Computed values

tetragonal Mn2YSi2 (I4/mmm), Cr_Mn, substituted fraction x = 1/10 by PBEsol+DMFT → long-time d-shell moment in the paramagnet (maximum over sites) 1.874 μB, highest instantaneous on-site magnetic moment of the d electrons 2.561 μB
cubic SnCo2Mn (Fm-3m), Pt_Sn, substituted fraction x = 1/8 by r2SCAN+rVV10 → substitutional energy 0.2 eV
Ru5PdGa6 (Immm), (001) surface, 19.1 Å film by r2SCAN meta-GGA → calculated E_gap 0.0 eV
triclinic AuSc3O6 (P-1) by DFT (PBEsol) → transverse acoustic velocity v_T in polycrystalline form 3.494 km/s, θ_D from elastic constants 518.5 K
γ-indium monoselenide (R3m), Ta_In (site 2 of 2), substituted fraction x = 1/14 by HSE06+D3(BJ) (remark: doubtful: this method may have relaxed the cell to another structure than the given one) → calculated largest eigenvalue gap in the neighborhood of the Fermi level 0.823 eV, calculated occupied-unoccupied gap 0.823 eV [measured: undoped InSe (γ, R3m): band gap = 1.25 eV (single crystal, 298 K, PL peak energy, exfoliated multilayer flake about 20 nm thick, photoluminescence)]
monoclinic Mo2ZnMgO8 (P2) by r2SCAN meta-GGA → calculated largest eigenvalue gap in the neighborhood of the Fermi level 2.724 eV, calculated occupied-unoccupied gap 2.724 eV
tetragonal Zn3Cd2S4Se (I-4m2) by MACE-MPA-0 (machine-learned potential) (remark: without LO-TO splitting) → highest optical phonon frequency at Γ 299 cm^-1
CaScAu4Al2 (R-3m), Ga substituting for Al, 1 in 8 by HSE06 hybrid DFT (remark: doubtful: it includes the strain energy of another functional's geometry) → substitutional energy 0.3 eV
hexagonal Hg3Th (P6_3/mmc), Ag_Hg, substituted fraction x = 1/18 by HSE06 hybrid DFT → average DOS within approximately ±0.4 eV of the Fermi level 0.454 states/eV per atom
orthorhombic NiIr3Ca2Ge4 (C222), Sn_Ge (site 1 of 3), substituted fraction x = 1/12 by DFT (PBEsol) → substitutional energy 0.6 eV
Hf5SSe8Te (Cm), sheet, 2 layers by r2SCAN+rVV10 → cleavage energy 0.3 J/m²
tetragonal Pd3Ir (I4/mmm), neutral Vac_Pd (site 1 of 2), Ir-rich environment, 32 atoms per supercell by HSE06 hybrid DFT (remark: doubtful: it includes the strain energy of another functional's geometry) → E_f 1.9 eV
orthorhombic Si4C (Imm2), Ga_Si (site 2 of 5), substituted fraction x = 1/40 by DFT (PBEsol) (remark: doubtful: it relaxed to a cell whose proportions differ from the given one's by over 8%) → average DOS within approximately ±0.4 eV of the Fermi level 0.122 states/eV per atom
tetragonal Ti8CN4 (P-4m2) by r2SCAN meta-GGA → average DOS within approximately ±0.4 eV of the Fermi level 0.516 states/eV per atom
rhombohedral IrSc6O12 (R-3) by HSE06 hybrid DFT → ΔE_f -3.1 eV/atom
hexagonal RuTaGe (11-20) surface (P-6m2), film thickness 8.5 Å by r2SCAN+rVV10 → electron work function 4.5 eV
Ta2V6Pd (Immm) by r2SCAN meta-GGA → crystallographic density D_x 9.888 g/cm^3, nearest-neighbor distance averaged over all atoms 2.600 angstrom, a 3.113 angstrom, b lattice parameter 9.133 angstrom, length of lattice vector c 9.145 angstrom, average nearest-neighbor distance around Ta (CN = 8) 2.715 angstrom
rhombohedral Ni3PtFe4 (11-20) surface (R3m), film thickness 5.1 Å by DFT (PBEsol) → surface formation energy 2.4 J/m²
In2GeSTe2 (I4mm) by HSE06 hybrid DFT → calculated E_gap 0.0 eV
MnIr2Te6, (010) slab, ca. 8 Å thick, in the ordered crystal's own setting, outermost Ir sites occupied by Rh by DFT-LDA → total magnetic moment per atom 0.3 Bohr magnetons per atom
SrGa5 (P6/mmm), (10-10) surface, 11.8 Å film by HSE06 hybrid DFT → electron work function 4.0 eV
Al2NiPt, (110) slab, thickness ≈ 8 Å by DFT (PBEsol) → electron work function 4.8 eV
cubic CrRb3H6 (110) surface (Fm-3m), film thickness 12.3 Å by r2SCAN+rVV10 → electron affinity χ 1.3 eV
orthorhombic Sc3As2S (Immm) by MS-PBEl → average DOS within approximately ±0.2 eV of the Fermi level 0.280 states/eV per atom
Sn8GeSi7 (P-4), In substituting for Sn (site 2 of 4), 1 in 16 by r2SCAN meta-GGA → substitutional energy 0.2 eV
cubic MnSc2S4 (Fd-3m), neutral Mn_Sc, 28 atoms/cell by r2SCAN+rVV10 (remark: not the ground state) → total spin magnetic moment of the cell 24 μB, largest single-site spin moment (m_max) 4.346 μB
cubic Ti2ZrH4 (Fd-3m), Sn_Ti, substituted fraction x = 1/16 by DFT (PBEsol) → substitutional energy -0.8 eV
orthorhombic nickel sulfarsenide (NiAsS) (Pca2_1), (010) slab, film thickness 11.2 Å by r2SCAN+rVV10 → average DOS within approximately ±0.2 eV of the Fermi level 0.566 states/eV per atom
rhombohedral hafnium disulphide (HfS2) (R-3m), isolated sheet, N = 4 layers by r2SCAN+rVV10 → cleavage energy 0.3 J/m²
monoclinic InCdCsP2 (C2/m), Si_P (3-fold site), substituted fraction x = 1/12 by DFT-LDA (remark: doubtful: it includes the strain energy of another functional's geometry) → substitutional energy 1.7 eV
Ru2NiCu (P4/mmm) by r2SCAN meta-GGA → average DOS within approximately ±0.4 eV of the Fermi level 1.173 states/eV per atom
LiLuTe2 (R-3m) by r2SCAN+SOC (remark: doubtful: it includes the strain energy of another functional's geometry) → ΔE_f -1.5 eV/atom